First-principles data

We ran DFT-r2SCAN on neutral Sb_In (site 1 of 3) in In₅As₂Sb₃ (#12) (30-atom supercell, referenced to the pure elements) and found that its defect formation energy is 0.4 eV.

We ran DFT-PBEsol on Sc₄Sb₃AsO₁₂ (#160) and found that its bulk modulus is 87 GPa.